DFT results

r2SCAN+U predicts that the (110) surface of NiNb2O6 (space group Pbcn) (ending in O over O and NiNb) has a computed band gap at the surface of 3.06 eV. r2SCAN predicts that a (100)-oriented CeCoAl surface (space group C2/m) (outermost layer Al, subsurface Ce) has a surface formation energy of 1.29 J/m^2. r2SCAN predicts that Si on Hf's site next to interstitial F in monoclinic HfO2 (space group P21/c) (remark: the host may rearrange around Si_Hf–F_i(0); Si_Hf–F_i can rearrange into a lower defect) has a metastable (+1/0) level relative to the valence band maximum of -0.67 eV. r2SCAN predicts that a (0001)-oriented Y₅Pt₃ surface (space group P6₃/mcm) (outermost layer a half layer of Y, subsurface Y₃Pt₃) has a Δz of surface Y (positive away from the slab center) of 0.14 Å. r2SCAN gives the (110) surface of RuN2 (space group Pnnm) (ending in N over N) a work function of 4.99 eV. r2SCAN+U predicts that a (110)-oriented Ba₂Ni₃O₈ surface (space group C2/m) (outermost layer O, subsurface O and Ba) has an energy separation of unfilled surface states below the conduction-band bottom of 0.36 eV and a scalar surface stress ½ Tr f (positive if tensile) of 1.4 N/m. r2SCAN predicts that the (10-10) surface of Hf6NiSb2 (space group P-62m) (ending in Hf over Sb) has a scalar surface stress ½ Tr f (positive if tensile) of 0.5 N/m. r2SCAN with HSE06 band edges gives a calcium monovacancy in CaBi₂HfO₆ (space group R3) (in the growth that favours it most) a formation energy with the Fermi level at midgap of 0.45 eV. DD-RSH-CAM predicts that tungsten incorporated on the zirconium sublattice in ordered Hf₀.₅Zr₀.₅O₂ (space group Cmmm) has a (+2/+1) level relative to the valence band maximum of 3.35 eV, a (+2/+1) level's depth below the conduction band minimum of 3.09 eV, a (+1/0) level relative to the valence band maximum of 3.89 eV, a (+1/0) level's depth below the conduction band minimum of 2.56 eV, a (0/-1) level relative to the valence band maximum of 4.44 eV and a (0/-1) level's depth below the conduction band minimum of 2.00 eV. r2SCAN+rVV10 with HSE06 band edges gives hydrogen at an interstitial site in NbSeCl₃ (space group P2/c) (in the growth that favours it most) a defect formation energy of the +1 charge state for EF at the valence band edge of 0.90 eV, a defect formation energy of the 0 charge state for EF at the valence band edge of 1.74 eV and a defect formation energy of the -1 charge state for EF at the valence band edge of 3.06 eV. r2SCAN with HSE06 band edges predicts that the cadmium self-interstitial in ordered Cd₀.₇₅Zn₀.₂₅S (space group P-43m) (remark: further charges may be stable) has a (+2/0) level relative to the valence band maximum of 2.05 eV and a (+2/0) level's depth below the conduction band minimum of 0.28 eV. r2SCAN gives the (10-14) surface of MgCN2 (space group R-3m) (ending in N over MgC, from the bulk band edges) an electron affinity (EA) of 2.02 eV. HSE06 gives the (010) surface of LiSr3IrO6 (space group C2/c) (ending in 2 Sr over 2 O, from the bulk band edges) an electron affinity (EA) of 1.67 eV. HSE06 predicts that a nitrogen antisite on the fluorine site in calcium nitride fluoride (space group Fd-3m) (remark: further charges may be stable) has a (-1/-2) level relative to the valence band maximum of 1.17 eV and a (-1/-2) level's depth below the conduction band minimum of 1.82 eV. r2SCAN predicts that a (110)-oriented ThFe₂Al₁₀ surface (space group Cmcm) (outermost layer 3 Al, subsurface 2 Al) has a work function of 3.92 eV. HSE06 gives a pair made of aluminum incorporated on the silicon sublattice and fluorine at an interstitial site in low quartz (silica) (remark: Al_Si–F_i can rearrange into a lower defect; shallow levels aren't counted) a highest stable charge state q_max of 1 e and a minimum stable defect charge q of -2 e.